DFT results

Compound  Symmetry  Case  Functional  Remark  Result
bare monoclinic ZrO2(-111)  -  O atom (in C5H7O2; bonded to C, and to Zr of the surface; one of 2 alike) of reacted acetylacetone (enol) (split into C5H7O2 (on Zr) and H (on O)), coverage 0.75 per nm²  PBEsol ΔSCF on r2SCAN+rVV10 geometries  its lab check passed, but had no case like this; other products may be lower  binding energy E_b of the oxygen 1s level with respect to the vacuum level of the surface without adsorbates (calibrated to one measured line) 536.66 eV; ΔE_B(O 1s) relative to the substrate line 1.32 eV
β-Si3N4(0001) with 6.0 NH2 and 6.0 NH per nm²  -  reaction N-SiH3* + NH3 + NH3 → N-SiH2(NH2)* + H2 + NH3 (co-reactant's ligand exchange; following N-H* + SiH3(NiPr2) → N-SiH3* + HNiPr2; the grafted Si is bonded to one NH of the surface), 1.50 nm² cell  transition-state theory on HSE06-D3(BJ)//r2SCAN+rVV10  r2SCAN+rVV10 missed its lab check on barriers  log10 k_ads→TS (k in s⁻¹) at 100 °C -5.4; log10 k_ads→TS (k in s⁻¹) at 200 °C -2.4; log10 k_ads→TS (k in s⁻¹) at 300 °C -0.5; log10 k_ads→TS (k in s⁻¹) at 400 °C 0.8
HCl adsorbed on the clean Ir(111) surface  -  coverage 0.98 per nm², reacted: split into Cl (on Ir) and H (on Ir), 1 Cl-H bond opened  RPBE  the same calculation in r2SCAN+rVV10 missed its lab check; other products may be lower  reactive chemisorption energy, gas-phase reference (negative = exothermic) -0.67 eV
polar orthorhombic hafnium dioxide  Pca21  O_i defect, charge state -1, total spin 1/2, approximate point group C1  DD-PBE0 on HSE06 geometries  this charge is never the stable one; the electron may be partly the host's own  N↑ − N↓ summed over all Hf atoms -0.01 electrons; N↑ − N↓ summed over all O atoms 1.01 electrons